[r²SCAN] Ni₄PtCo₂Fe₇ [P2/m, no. 10], Pd on the Co site (Pd_Co), 1-in-4 replacement: substitution energy = 0.02 eV
[r²SCAN] antiperovskite SnSr₃O [Pm3̄m, no. 221], P on the O site (P_O), 1-in-7 replacement: substitution energy = 4.96 eV
[r²SCAN] SrLa3Zn2 [P4/mmm], Mg substituting for Zn, 1 in 8: substitution energy = 0.52 eV
[PBEsol] Zn₄Cd₃MgO₈ [Pm, no. 6], Ga on the Cd site (Ga_Cd) (site 3 of 3), 1-in-6 replacement: substitution energy = -1.89 eV
[PET-MAD-S 1.6 (machine-learned potential)] MoTi₄C₅ [R3̄m, no. 166], Hf on the Ti site (Hf_Ti) (site 1 of 2), 1-in-16 replacement: substitution energy = 0.06 eV
[PBEsol] dinickel germanide [P6₃/mmc, no. 194], Cd on the Ge site (Cd_Ge), 1-in-12 replacement: substitution energy = 1.32 eV
[r²SCAN] MnMo₂Ti [F4̄3m, no. 216], vanadium on the Mn site, 1-in-8 replacement: substitution energy = -0.37 eV
[HSE06] Rh₂IrTi₃ [P4/mmm, no. 123], Nb on the Ti site (Nb_Ti) (next to 8 Rh and 4 Ti), 1-in-12 replacement (remark: doubtful: it includes the strain energy of another functional's geometry): substitution energy = 0.68 eV
[PET-OMat-S (machine-learned potential)] L10 FeNi [P4/mmm, no. 123], Li on the Fe site (Li_Fe), 1-in-16 replacement: substitution energy = 0.35 eV
[SCAN+rVV10] CaPt7Sb2P2 [I4/mmm], In substituting for Sb, 1 in 4 (remark: doubtful: it includes the strain energy of another functional's geometry): substitution energy = 0.09 eV
[PBEsol] Ti3AlC2 [P63/mmc], Sb substituting for Al, 1 in 8: substitution energy = -0.82 eV
[HSE06] copper germanium sulphide [Imm2, no. 44], Sn on the Ge site (Sn_Ge), 1-in-5 replacement (remark: doubtful: it includes the strain energy of another functional's geometry): substitution energy = -0.02 eV